Computed values

A Ga atom (bonded to 4 O; 3.27 Å from the defect) at an O vacancy (charge +2; the missing O was bonded to 1 In, 1 Ga and 1 Zn; nearest metals Zn at 1.7 Å, In at 2.3 Å, Ga at 2.3 Å, Ga at 3.3 Å and Zn at 3.5 Å) in InGaZnO4 (amorphous, low density, 4.75 g/cm³) was studied in r²SCAN (remark: such values missed their lab check; a learned potential made the glass), where its ⁷¹Ga quadrupole coupling C_Q (eQV_zz/h) equals 21.5 MHz and its asymmetry η_Q of the quadrupole coupling tensor equals 0.52.

Within r²SCAN, a Ga atom (bonded to 6 O at 1.89 to 2.17 Å) in amorphous Ga2O3 (defect-free, quenched sample 2) (remark: such values missed their lab check; a learned potential made the glass) is found to have a ⁷¹Ga quadrupole coupling C_Q (eQV_zz/h) of -11.7 MHz and an asymmetry η_Q of the quadrupole coupling tensor of 0.49.

A Ga atom (bonded to 5 O; 2.15 Å from the defect) at an O vacancy (charge 0; the missing O was bonded to 3 Ga; nearest metals Ga at 1.4 Å, Ga at 1.5 Å, Ga at 2.1 Å, Ga at 3.2 Å and Ga at 3.3 Å) in amorphous gallium-zinc oxide (5:1 Ga:Zn) was studied in LAK on r2SCAN geometries (remark: such values missed their lab check; a learned potential made the glass), where its ⁷¹Ga quadrupole coupling C_Q (eQV_zz/h) equals 20.0 MHz.